Calculations on Pt1 Ru6 (space group C2/m, no. 12) with HSE06 yield a density of states within about 0.2 eV of the Fermi level of 0.747 states/eV per atom. Calculations on a (010) slab of Al1 In1 Si2 Sr3 (space group Imm2, no. 44) (4.8 Å thin film) with HSE12s yield a density of states within about 0.2 eV of the Fermi level of 0.853 states/eV per atom.